With DFT (PBE), we obtain for PtFe intermetallic [Pm-3m] (remark: not the ground state) a density of electronic states g(E) within roughly 0.2 eV on either side of the Fermi level of 1.357 states/eV per atom, a mean Fermi speed of 3.181 10⁵ m/s, a spin polarisation near the Fermi level of -80.01 % and a largest atomic spin magnetic moment of 3.041 Bohr magnetons. Experiment gives PtFe (chemically ordered) an ordered moment of 2.8 μB (for Fe, neutron diffraction).